First-principles data

crystal  space group  functional  result
Rh2TeO6  P42/mnm  r2SCAN  Te–O nearest-neighbor distance 1.96 Å; Rh–O nearest-neighbor distance 2.01 Å
Nd2O2Te  I4/mmm  r2SCAN  Nd–O nearest-neighbor distance 2.34 Å; Nd–Te nearest-neighbor distance 3.54 Å
CaTeO3  P21  r2SCAN  Te–O nearest-neighbor distance 1.85 Å; Ca–O nearest-neighbor distance 2.22 Å
BaYFe2O5  Pmma  r²SCAN+U  Fe–O nearest-neighbor distance 1.89 Å; Y–O nearest-neighbor distance 2.39 Å; Ba–O nearest-neighbor distance 2.79 Å
ReTe2  P-1  r²SCAN+rVV10  Re–Te nearest-neighbor distance 2.59 Å
AlGaSbAs  R3m  r²SCAN+rVV10  Al–As nearest-neighbor distance 2.45 Å; Ga–As nearest-neighbor distance 2.53 Å; Al–Sb nearest-neighbor distance 2.60 Å
MoLaO5  P21/c  r2SCAN  distance between nearest oxygen atoms 1.49 Å; Mo–O nearest-neighbor distance 1.74 Å; La–O nearest-neighbor distance 2.36 Å
RuTiO4  Cmmm  r2SCAN  Ti–O nearest-neighbor distance 1.96 Å; Ru–O nearest-neighbor distance 1.97 Å